crystal  case  functional  remark  result
Si-N hydrolysis in Si(NH₂)₂F-NHSiH₃ (SiN cluster model, aqueous, F⁻-assisted)  with 3 extra explicit water molecules and 1 M etchant, via an associative route  r2SCAN-D4/SMD//B3LYP-D4  this method missed its lab check  ΔG of the reactant complex vs. separated reactants (25 °C) 14.3 kJ/mol; first transition-state free energy with respect to infinitely separated reactants (silicon–oxygen bond formation and hydrogen transfer, 25 °C) 57.9 kJ/mol; free energy of intermediate 1 (adduct) at 25 °C with respect to the separated reactants 33.0 kJ/mol; ΔG‡ of TS2 (2 H transfers) measured from the separated reactants at 25 °C 32.7 kJ/mol; Gibbs free energy of the second intermediate (adduct) relative to the separated reactants at 25 °C -24.1 kJ/mol; ΔG‡ of TS3 (step with 2 H transfers) with respect to the separated reactants at 25 °C 34.9 kJ/mol
a-Hf₀.₅Zr₀.₅O₂/a-SiO₂ stack  O atom (bonded to 2 Zr at 2.05 to 2.37 Å and 2 Hf at 2.17 to 2.30 Å; 5.6 Å into the amorphous Hf0.5Zr0.5O2 from the interface) in a stack  r2SCAN ΔSCF on HSE06 geometries  atoms' shifts narrowly missed their lab check; one small model of the interface  O 1s core-level shift with respect to the mean binding energy in the a-Hf₀.₅Zr₀.₅O₂ interior -0.04 eV
HfO₂ in non-crystalline form  one N2 molecule, in the ring of 4 Hf and 4 O forming one cell's limiting constriction, whose centre lies 1.88 Å from the nearest atom of the undistorted network, shortest contact 2.24 Å for N···O  transition-state theory on r2SCAN+rVV10  not checked against measurements; a learned potential made the glass; bonds of the glass change; for the intact gas, which may also react with the glass; a lower path may be missing; uncertain by an order of magnitude or more; a real film may be far more permeable  log_10 of the 25 °C dilute-gas permeability through that cell, expressed in mol s⁻¹ m⁻¹ Pa⁻¹ -84.9; log_10 of the 200 °C dilute-gas permeability through that cell, expressed in mol s⁻¹ m⁻¹ Pa⁻¹ -59.2; log_10 of the 400 °C dilute-gas permeability through that cell, expressed in mol s⁻¹ m⁻¹ Pa⁻¹ -46.1
amorphous SiO₂ surface with an OH density of 4.1 nm⁻²  reaction O-H* + ZnEt2 → O-ZnEt* + C2H6 (ZnEt2 = diethylzinc) at a full inhibitor layer of (dimethylamino)trimethylsilane (bound by SiMe3(NMe2) + H* → SiC3H9* + C2H7N; 2.8 per nm²), slab cell with a surface area of 1.45 nm²  HSE06-D3(BJ)//r2SCAN+rVV10  not checked against measurements; one patch of a glass that a learned potential made; the slab has a lower form  transition-state energy relative to the separated reactants 0.57 eV; activation barrier relative to the adsorbed state 1.15 eV; ΔE_rxn (separated reactants → adsorbed products) -1.36 eV; reaction energy from the separated reactants to the separated products -1.11 eV